Simulation summary

GGA-PBEsol run on GaBAsSb (R3m), (11-20) surface, 3.8 Å film finished: avg. NN distance rNN = 2.157 angstrom, z_max − z_min of the slab's atomic positions = 2.602 angstrom, separation of the closest pair of atoms = 2.012 angstrom
GGA-PBE run on indium aluminum phosphide (In4AlP5) (R3m, #160) finished: hole effective mass (harmonic mean over directions) = 0.160 mₑ
GGA-PBEsol run on (11-20)-oriented CdHgSeTe surface (R3m, #160), 6.7 Å film finished: E_surf = 0.3 J/m2
DFT-LDA run on lithium iron cobalt phosphide (Li2FeCoP2) (P-4m2, #115), substitutional sodium on the lithium site, 1 in 8 finished: mean density of states in a window of roughly ±0.4 eV centred on EF = 0.334 states/eV per atom
GGA-PBEsol run on (001)-oriented t-lanthanum niobate surface, 11.7 Å film finished: IP = 6.7 eV
GGA-PBEsol run on Ga3Al2AsSb4 (Imm2, #44) finished: arithmetic mean of the Voigt and Reuss shear moduli = 31.77 GPa, Hill Young's modulus EH = 80.05 GPa
WC run on (001)-oriented aluminum phosphate surface (P21, #4), 13.5 Å film (remark: doubtful: it includes the strain energy of another functional's geometry) finished: E_surf = 0.9 J/m2
GGA-PBEsol run on aluminum diboride, film with its surfaces parallel to the (11-20) planes, about 8 Å thick, with Mn for the outermost Al finished: avg. NN distance rNN = 1.894 angstrom, thickness between the outermost atoms = 5.979 angstrom, first-neighbor distance from a substitutional site to the film's host atoms = 2.215 angstrom